{"formula": "SnCu₂MgSeTe₃", "sg": "Cm", "xc": "r2SCAN", "V/N [Å³/atom]": 28.4}
{"formula": "LiCuSc2Se4", "sg": "I-42m", "xc": "PBEsol", "V/N [Å³/atom]": 24.6}
{"formula": "W₃N", "sg": "P6₃22", "xc": "r2SCAN", "V/N [Å³/atom]": 13.2}
{"formula": "BaCaAgBi", "sg": "F-43m", "xc": "MACE-MPA-0 (machine-learned potential)", "V/N [Å³/atom]": 33.7}
{"formula": "Pb₈ZrHf₃", "sg": "Cm", "xc": "r2SCAN", "V/N [Å³/atom]": 25.1}
{"formula": "RuTaC", "sg": "P6̄2m", "xc": "PBEsol", "V/N [Å³/atom]": 11.5}
{"formula": "FeRh3Al2", "sg": "P4/mmm", "case": "+3% uniaxial strain along [100]", "xc": "PBEsol", "V/N [Å³/atom]": 13.2}
{"formula": "B2 FeSi", "xc": "HSE12s", "V/N [Å³/atom]": 9.8}
{"formula": "Cs4IF3", "sg": "Pm-3m", "xc": "PET-OMAD-S (machine-learned potential)", "V/N [Å³/atom]": 38.0}
{"formula": "SiSeO", "sg": "I212121", "xc": "PBEsol", "V/N [Å³/atom]": 20.4}
{"formula": "Hf₄C", "sg": "Pm3̄m", "xc": "r2SCAN", "V/N [Å³/atom]": 18.9}
{"formula": "Bi₃SbTe₄S₂", "sg": "Pm", "xc": "r2SCAN+D3(BJ)", "V/N [Å³/atom]": 31.4}